DFT results

According to r²SCAN, ScHf2TiC4 (R-3m) has a shear modulus G of 153 GPa and an E-modulus of 373 GPa.
According to r2SCAN+rVV10, Be5Sb2Te4 (Pnma) has a shear modulus G of 41 GPa and an E-modulus of 99 GPa.
According to r²SCAN, SrBiO2I (Cmcm) has a shear modulus G of 23 GPa and an E-modulus of 58.2 GPa.
According to r²SCAN, Ti20PtCu16P24Te8 (P-3m1) has a shear modulus G of 55 GPa and an E-modulus of 138 GPa.